Computed values

DFT (r2SCAN) predicts that substitutional strontium on the yttrium site (SrY) in CaYIr4 in F-43m, no. 216 (substituted fraction x = 1/4) has a substitutional energy of 1.69 eV.

hybrid DFT (HSE06) predicts that F substituting for O in SrCu7O12 in Im-3 (1 in 24) (remark: doubtful: the cells may differ in a second way, such as a distortion that only some of them made, so their differences needn't come from the stated change) has a substitutional energy of -3.41 eV.